Calculated properties

Formula & Symmetry & System & Method & Remark & ⁶⁹Ga A-tensor eigenvalue of least magnitude [MHz] & Intermediate-magnitude principal value of the ⁶⁹Ga hyperfine tensor [MHz] & Largest-magnitude principal value of the ⁶⁹Ga hyperfine tensor [MHz] \\
\hline
InGaZnO4 & P2/m & Rh on Ga's site, Ga and Zn ordered in rows, charge +1, spin 1/2, about Cs symmetry, nucleus: Ga with 4 O at 1.88 to 1.91 Å, 3.15 Å from the atom with the most spin & DFT-HSE06 & the isotropic part lacks core polarization & -6.25 & -7.24 & -7.33 \\
rutile titanium dioxide & - & Ga_Ti, charge 0, spin 1/2, about C1 symmetry, nucleus: Ga with 6 O at 1.93 to 2.04 Å, part of the defect, 2.04 Å from the atom with the most spin & DFT-HSE06 & the isotropic part lacks core polarization & -53.2 & -53.4 & -55.6 \\
monoclinic gallium(III) oxide & - & Ni_Ga, charge -1, spin 1, on the Ga site with 6 O at a mean 2.00 Å, about Cs symmetry, nucleus: Ga with 4 O at 1.80 to 1.88 Å, 3.35 Å from the atom with the most spin, mean of 2 alike & DFT-HSE06 & the isotropic part lacks core polarization & 5.99 & 6.92 & 8.31 \\
hexagonal gallium nitride & - & N_Ga, charge -1, spin 1/2, about Cs symmetry, nucleus: Ga with 4 N at 1.93 to 2.14 Å, 3.08 Å from the atom with the most spin, mean of 2 alike & DFT-HSE06 & the isotropic part lacks core polarization & 11.4 & 11.5 & 16.2 \\
zinc-blende gallium arsenide & - & nearest-neighbor N_As–Va_As pair, charge 0, spin 1/2, about C1 symmetry, nucleus: Ga with 3 As at 2.49 to 2.60 Å and 1 Ga at 2.90 Å, 4.12 Å from the atom with the most spin & DFT-HSE06 & this charge is never the stable one; the isotropic part lacks core polarization & 296 & 298 & 319 \\